Simulation summary

ZrP2Se6 [R3]
functional: r2SCAN+rVV10
vibrational free energy F$_{vib}$ at T = 50 K: 35 meV atom⁻¹
vibrational free energy F$_{vib}$ at T = 100 K: 30 meV atom⁻¹
vibrational free energy F$_{vib}$ at T = 200 K: 9 meV atom⁻¹
vibrational free energy F$_{vib}$ at T = 298 K: -22 meV atom⁻¹
vibrational free energy F$_{vib}$ at T = 600 K: -160 meV atom⁻¹
vibrational free energy F$_{vib}$ at T = 1000 K: -401 meV atom⁻¹

Sr6Cr9O2S22 [R-3], at 300 K
functional: r²SCAN
remark: metallic, and in good metals electrons carry most of the heat; the lattice part leaves out scattering by electrons, so may be too high
grain-interior phonon thermal conductivity parallel to a at 100 nm grain size: 1.0 W m-1 K-1
lattice thermal conductivity along the b axis within a single 100 nm grain: 1.0 W m-1 K-1
lattice thermal conductivity κ$_{L}$ of an individual 100 nm crystallite along the c axis: 0.63 W m-1 K-1

Sr$_{5}$OS$_{4}$ [#79], electrons in the conduction band
functional: HSE06 + SOC
S (900 K, doping 1e+18 cm⁻³): -648 uV/K
S (900 K, doping 1e+19 cm⁻³): -450 uV/K
S (900 K, doping 1e+20 cm⁻³): -256 uV/K
S (900 K, doping 1e+21 cm⁻³): -87 uV/K

scottyite (BaCu$_{2}$Si$_{2}$O$_{7}$), Ba 3d core-level photoemission, reference: barium, in space group 229
functional: r²SCAN
binding energy relative to the valence band maximum: 779.17 eV
core-level shift: -1.33 eV
initial-state CLS: -3.53 eV
final-state relaxation component of ΔBE: 2.20 eV